| formula | symmetry | system | functional | remark | result |
|---|---|---|---|---|---|
| Ca2PtPd3Al4 | P-4m2 | neutral Pd-on-Pt antisite, 40-atom cell | DFT (LDA) | - | electronic DOS in a window of about ±0.4 eV centered on the Fermi energy 0.496 states/eV per atom |
| Fr2NaFeCl6 | Fm-3m | (110) surface, 14.6 Å film | optPBE-vdW | - | E_vac − E_VBM 6.2 eV |
| ScBiSb₂S₆ | No. 8 | - | evGW@r2SCAN | - | theoretical bandgap energy 1.6 eV |
| H2MgHgO2F2 | Pm | - | PBEsol+D3 | - | theoretical bandgap energy 1.4 eV |
| InSn | I41/amd | - | BEEF-vdW | doubtful | electronic DOS in a window of about ±0.2 eV centered on the Fermi energy 0.483 states/eV per atom |
| MgTiTa₂O₈ | No. 5 | - | MN15 | - | theoretical maximum bandgap in the neighbourhood of the Fermi energy 6.421 eV; theoretical gap between the highest occupied and lowest unoccupied levels 6.421 eV |
| NbAu₂ | No. 191 | bismuth at the niobium position (BiNb), substitution level 1/9 | r2SCAN+rVV10 | - | electronic DOS in a window of about ±0.4 eV centered on the Fermi energy 0.449 states/eV per atom |
| Zr₃CoBi | No. 11 | (100) surface, 13.5 Å slab | optB86b-vdW | - | electronic DOS in a window of about ±0.2 eV centered on the Fermi energy 0.971 states/eV per atom |
| NbInS₂ | No. 187 | (112̄0) surface, 8.2 Å slab | DFT-r2SCAN | - | electronic DOS in a window of about ±0.2 eV centered on the Fermi energy 0.444 states/eV per atom |
| ScIrO₄ | No. 14 | - | optPBE-vdW | - | theoretical bandgap energy 0.0 eV |
| Cs₂AuCdO | No. 11 | (010) surface, 7.3 Å slab | DFT-r2SCAN | - | electronic DOS in a window of about ±0.2 eV centered on the Fermi energy 0.358 states/eV per atom |
| tungsten | No. 223 | iron substitutional (FeW) (12-fold site), substitution level 1/32 | PET-OMat-S (machine-learned potential) | - | energy of substitution 0.3 eV |